{"formula": "reaction Ru(PhEt)(chd)* → Ru(cyclo[CH2CHCHCHCHCH])(PhEt)* + H* on Ru(10-15) precovered with 5.9 NH per nm²", "case": "1.69 nm² cell, PhEt: ethylbenzene, chd: 1,3-cyclohexadiene", "xc": "harmonic transition-state theory on optB88-vdW//rev-vdW-DF2", "remark": "the same calculation in rev-vdW-DF2 missed its lab check on clean surfaces' barriers; a bond is so stretched that an adsorbate may be little more than its pieces; the layer rearranges into a higher form than its reference, and a lower one may exist; an adsorbate's ring lies on the surface, and has nearly left its metal; it may split as it lands; the barrier may be far too high, as the path may not begin at the reactant's lowest pose; the search may have missed a lower arrangement of the layer; the barrier may be too low, as DFT didn't follow the whole path; may be too fast, as any rise to the separated fragments isn't counted", "log10 of the forward rate constant in s⁻¹ (200 °C)": 5.6, "log10 of the forward rate constant in s⁻¹ (300 °C)": 6.8, "log10 of the forward rate constant in s⁻¹ (400 °C)": 7.7}
{"formula": "Ir(cyclo-CCHCHCHCH)* → Ir* + cyclo-CCHCHCHCH* on Ir(211)", "xc": "harmonic transition-state theory on optB88-vdW//rev-vdW-DF2", "remark": "the same calculation in rev-vdW-DF2 missed its lab check on barriers; an adsorbate's ring lies on the surface, and has nearly left its metal", "log10 of the forward rate constant in s⁻¹ (200 °C)": -0.9, "log10 of the forward rate constant in s⁻¹ (300 °C)": 1.6, "log10 of the forward rate constant in s⁻¹ (400 °C)": 3.4}
{"formula": "the reaction RuCl(CO)* → Ru(CO)* + Cl* on Al/Ru-terminated RuAl(110)", "xc": "harmonic transition-state theory on rev-vdW-DF2", "remark": "this method missed its lab check on barriers", "log10 of the forward rate constant in s⁻¹ (200 °C)": 7.4, "log10 of the forward rate constant in s⁻¹ (300 °C)": 8.4, "log10 of the forward rate constant in s⁻¹ (400 °C)": 9.2, "log10 of the backward rate constant in s⁻¹ (300 °C, per site at unit coverages)": 12.4}
{"formula": "reaction Hf(NH2)Cp2Cl* + H* → Hf(NH2)Cp2* + HCl* on Hf/N-terminated HfN(100)", "xc": "harmonic transition-state theory on RPBE//rev-vdW-DF2", "remark": "the path may rise further; the barrier may be far too high, as the path may not begin at the reactant's lowest pose; only an estimate, as no saddle converged; a reactant or product has no intact minimum", "log10 of the forward rate constant in s⁻¹ (200 °C, per site at unit coverages)": -16.7, "log10 of the forward rate constant in s⁻¹ (300 °C, per site at unit coverages)": -11.4, "log10 of the forward rate constant in s⁻¹ (400 °C, per site at unit coverages)": -7.6}